Calculations on a B-on-Mg substitution in rock-salt magnesium oxide (charge 0, spin 1/2, about C3v symmetry, nucleus: Mg with 6 O at 1.96 to 2.13 Å, 4.7 Å from the atom with the most spin, mean of 3 alike) with HSE06 hybrid DFT (remark: the isotropic part lacks core polarization) yield a ²⁵Mg principal hyperfine coupling constant of smallest magnitude of -2.87 MHz, a principal value of A(²⁵Mg) with the second-largest magnitude of -2.87 MHz and a ²⁵Mg principal hyperfine coupling constant of largest magnitude of -3.37 MHz.